Computed values

the gas-phase dissociative electron attachment e⁻ + InF3(SMe2) → InF3⁻ + Me2S / PBE0-D3(BJ)//ωB97X-D3(BJ) (remark: not checked against measurements) / thermochemical threshold energy at 0 K -1.17 eV